Calculated properties

CoAl (Cm) (+2% biaxial strain in the (010) plane) was studied in PBEsol, where its atomic volume equals 12.1 Å^3/atom.